Simulation summary

α-quartz SiO2 by non-SCC DFTB (tight binding) -> energy relative to the P1 structure -26.71 meV/atom
ordered Ge0.125Si0.875 (space group Cm, No. 8), initial space group Cm by GGA-PBE (remark: doubtful: it includes the strain energy of another functional's geometry) -> energy relative to the P1 structure -0.14 meV/atom